According to vdW-DF-cx, Y₄O₂I₃Br in Cm, #8 (remark: doubtful: it includes the strain energy of another functional's geometry) has an energy of mixing from Y2OBr2 and Y2OI2 in the C2/m structure of 3.352 meV/atom.